Simulation summary

Q: What does r²SCAN+rVV10 give for tetragonal NbTa7 [P4/mmm, No. 123]?
A: The theoretical band gap is 0.00 eV.

Q: What does PBEsol give for orthorhombic HfSn2GeO8 [Cmm2, No. 35]?
A: The long-wavelength refractive index (mean over directions) is 2.142.

Task: estimate the PBEsol result for monoclinic Mg4ZnCdSe6 [C2/m, No. 12] (remark: doubtful).
Answer: mean electronic relative permittivity 8.228 and long-wavelength refractive index (mean over directions) 2.868

Q: What does SCAN give for monoclinic In4N3P [Cm, No. 8] (remark: doubtful: it includes the strain energy of another functional's geometry)?
A: The formation energy is -0.01 eV/atom.